[DFT-LDA] periodic (001) heterostructure of rutile-structured TiO₂ and ZrO₂, 3 and 1 cation planes in turn, stress-free, space group Imma, the ideal rutile cell's axes a ≤ b, single domain at 0 K and fixed strain (remark: the same calculation in r2SCAN+rVV10 missed its lab check; undoped rutile TiO2 comes out much too soft): avg. static dielectric constant κ = 107, out-of-plane εs = 192, εa(0) = 64.2, static dielectric constant along b = 64.2, zero-frequency relative permittivity for E ∥ c = 192
[GGA-PBEsol] Fe-doped m-HfO₂ (P21/c), 12.5 cat% Fe, with 3.12% compensating O vacancies, fully relaxed, single Hf₂₈Fe₄O₆₂ SQS: tr(ε^S)/3 (static, relative) = 19.2, lowest principal static dielectric constant at constant strain = 16.4, intermediate principal low-frequency dielectric constant at constant strain, ionic plus electronic = 19.5, largest principal static εr at constant strain = 21.8